Simulation summary

NbCr (Pm-3m), (110) surface, 6.5 Å film by rVV10 -> surface energy γ 2.8 J/m²
As<sub>3</sub>Sb<sub>2</sub>Sc<sub>6</sub>Te (C2/m, no. 12) by r2SCAN -> average DOS within approximately ±0.4 eV of the Fermi level 0.277 states/eV per atom
SrSn2Te3 (Pmc21), (110) surface, 4.0 Å film by HSE06 -> electron affinity χ 3.4 eV
ordered W<sub>0.75</sub>Mo<sub>0.25</sub>S<sub>1.75</sub>Se<sub>0.25</sub> (Pm, no. 6), W<sub>S</sub> (q = 0) center (site 5 of 7), 24-atom supercell, elemental reference states by optB88-vdW (remark: doubtful: it includes the strain energy of another functional's geometry) -> formation energy E<sub>f</sub> 6.3 eV
Ba<sub>2</sub>BiCaO<sub>6</sub> (R-3, no. 148), v<sub>Ba</sub> (q = 0) center, 30-atom supercell, elemental reference states by MACE-MPA-0 (machine-learned potential) -> formation energy E<sub>f</sub> 9.0 eV
MgO<sub>3</sub>Si post-perovskite (Cmcm, no. 63), Pd<sub>Mg</sub> center, 1 of 12 replaced by r²SCAN+D3(BJ) -> total spin moment per cell 2 Bohr magnetons, largest on-site spin moment 1.283 Bohr magnetons
Ba<sub>4</sub>Ca<sub>5</sub>Sr<sub>4</sub>(1 0 1) surface (I4/m, no. 87), 11.0 Å thick by HSE06 -> calculated VBM–CBM gap 0.0 eV
GeMgP<sub>2</sub> (I-42d, no. 122), Sn<sub>P</sub> center, 1 of 16 replaced by PBEsol -> total spin moment per cell 1 Bohr magnetons, largest on-site spin moment 0.208 Bohr magnetons
InS<sub>6</sub>Ti<sub>3</sub> (P-3m1, no. 164), O<sub>S</sub> center (site 1 of 3), 1 of 24 replaced by r²SCAN+rVV10 -> average DOS within approximately ±0.4 eV of the Fermi level 0.367 states/eV per atom
TaTi (Cmmm, no. 65) by HSE06 (remark: doubtful: it includes the strain energy of another functional's geometry) -> formation enthalpy 0.1 eV per atom
ordered Hf<sub>0.75</sub>Zr<sub>0.25</sub>S<sub>0.5</sub>Se<sub>1.5</sub> (P3m1, no. 156) by r²SCAN+D3(BJ) -> lattice parameter a 3.734 angstrom, c-axis length 24.46 angstrom
ordered Sn<sub>0.5</sub>Ge<sub>0.5</sub>SSe (P1, no. 1) by HSE06+D3 -> average electron effective mass 0.40 m₀